Computed values

Calculations on tetragonal AcSeF (space group P4/nmm) with HSE06 hybrid DFT yield a theoretical least direct gap of 2.47 eV, a theoretical band gap with spin-orbit coupling of 2.25 eV, a density of 7.98 g/cm³ and an energy above competing phases of 23 meV/atom.